4H-SiC [#186], point defect Y_C, 4H polytype, C k site, charge state +3, off-site Y resembling an interstitial-vacancy pair, free-carrier scattering neglected, defect concentration 1×10²⁰ cm⁻³, directionally averaged; r²SCAN + T-matrix and Boltzmann transport (remark: this method missed its lab check on dopants that give free carriers; the defect's scattering is probably a little low); κL at 200 K: 201 W/mK; κL at 400 K: 94.3 W/mK; κL at 600 K: 67.5 W/mK
monoclinic Ga2O3, point defect P_O, O site (CN = 3, 2 tetrahedral Ga neighbors), Q = +1, P off-site after relaxation, w/o free-carrier scattering, defect conc. 1E20/cm3, directional avg.; HSE06 (partly with r²SCAN force constants) + T-matrix and Boltzmann transport (remark: the same calculation in r2SCAN missed its lab check on dopants that give free carriers; the defect's scattering is probably a little low); κL at 200 K: 20.1 W/mK; κL at 400 K: 10.0 W/mK; κL at 600 K: 6.84 W/mK
cubic diamond (C), point defect O_C, q = +2, defect density 1×10²⁰ cm⁻³, without phonon-carrier scattering; r²SCAN + T-matrix and Boltzmann transport (remark: this method missed its lab check on dopants that give free carriers); κL at 200 K: 1350 W/mK; κL at 400 K: 640 W/mK; κL at 600 K: 527 W/mK
wurtzite AlN [#186], point defect Mn_Al, defect conc. 1E20/cm3, q = -1, 5 unpaired e⁻, directional avg., excl. free-carrier scattering; HSE06 (partly with r²SCAN force constants) + T-matrix and Boltzmann transport (remark: the same calculation in r2SCAN missed its lab check on dopants that give free carriers; the defect's scattering is probably a little low; leaves out scattering by the defect's spin or reorientation); κL at 200 K: 267 W/mK; κL at 400 K: 129 W/mK; κL at 600 K: 88.6 W/mK